With r²SCAN molecular dynamics, we obtain for the recoil ejection of SiF from the surface of (2×1)-reconstructed Si(100) surface with one Cl per dimer atom, of which 6.8 per nm² are then replaced with F (8.553 eV center-of-mass recoil of SiF along the outward normal, with its Si atom 1.51 Å below the highest atom and 3 Si-Si bonds to the substrate, cell area 1.18 nm², T = 0 K, one trajectory) a force pulling the SiF fragment back toward the surface at 8.97 fs of 3.46 eV/Å, a force pulling the SiF fragment back toward the surface at 18.76 fs of 4.63 eV/Å, a force pulling the SiF fragment back toward the surface at 30.52 fs of 2.24 eV/Å, a force pulling the SiF fragment back toward the surface at 45.05 fs of 1.12 eV/Å, a force pulling the SiF fragment back toward the surface at 60.56 fs of 1.08 eV/Å and a force pulling the SiF fragment back toward the surface at 79.95 fs of 0.97 eV/Å.